Computed values

Q: What does PBE give for CsAlS2 (Fd-3m)?
A: The Voigt–Reuss–Hill shear modulus is 12.77 GPa, the Young's modulus E in the Hill approximation is 34.43 GPa, the c11 is 44.63 GPa, the c12 is 34.30 GPa, the c44 is 23.03 GPa and the highest Γ-point phonon frequency of the simulation cell is 486.3 1/cm.

Task: estimate the LDA result for a 2D sheet of GeBiSbTe4 (R3m) (2 monolayers) (remark: doubtful).
Answer: VBM depth below vacuum 4.89 eV